Calculated properties

rutile TiO2 with 2 Ga for Ti and 1 Mo for Ti in 16 formula units, lowest arrangement found, stress-free, space group Cm
functional: r2SCAN+rVV10
remark: not checked against measurements
average length of the bonds to titanium: 1.949 angstrom
minimum Ti bond distance d_min: 1.809 angstrom
effective coordination number of Ti: 5.8
Δr_max(Ti) from the ideal site: 0.18 angstrom
average length of the bonds to gallium: 1.970 angstrom
minimum Ga bond distance d_min: 1.943 angstrom

rutile TiO2 with 2 La for Ti and 1 W for Ti in 16 formula units, lowest arrangement found, stress-free, space group P1
functional: r2SCAN+rVV10
remark: not checked against measurements; the rutile cell is partly reconstructed; the rutile cell can't hold a distortion that may lower it
average length of the bonds to titanium: 1.925 angstrom
minimum Ti bond distance d_min: 1.788 angstrom
effective coordination number of Ti: 5.2
Δr_max(Ti) from the ideal site: 0.58 angstrom
average length of the bonds to tungsten: 1.886 angstrom
minimum W bond distance d_min: 1.775 angstrom